{"compound": "Re2O7", "space_group": "#148", "method": "DFT (r2SCAN)", "formation energy from the elements [eV atom⁻¹]": -1.6, "observed": "Re2O7 (P212121): formation enthalpy -1241 kJ/mol"}